Computed values

Calculations on the gallium–tin neutral-atom pair in isolation (energies in the center-of-mass system, classical scattering by the repulsive branch of the lowest state identified) with scalar-relativistic CCSD(T) (remark: not checked against measurements) yield a σm at 100 eV of 4.47 Å² and a σm at 300 eV of 2.89 Å².

With scalar-relativistic ωB97M-V, we obtain for an isolated pair of neutral C and Lu atoms (lowest electronic state found, classical scattering by the repulsive part of the potential, by centre-of-mass energy) (remark: not checked against measurements) a σm at 100 eV of 2.53 Å², a σm at 300 eV of 1.54 Å², a σm at 1000 eV of 0.767 Å² and a σm at 3000 eV of 0.359 Å².

Calculations on the vanadium–tellurium neutral-atom pair in isolation (energies in the center-of-mass system, classical scattering by the repulsive branch of the lowest state identified) with scalar-relativistic ωB97M-V (remark: not checked against measurements) yield a σm at 100 eV of 4.69 Å², a σm at 300 eV of 2.87 Å², a σm at 1000 eV of 1.47 Å² and a σm at 3000 eV of 0.762 Å².

With scalar-relativistic r2SCAN, we obtain for the argon–vanadium neutral-atom pair in isolation (energies in the center-of-mass system, classical scattering by the repulsive branch of the lowest state identified) (remark: not checked against measurements) a σm at 100 eV of 3.37 Å², a σm at 300 eV of 1.92 Å², a σm at 1000 eV of 0.942 Å² and a σm at 3000 eV of 0.429 Å².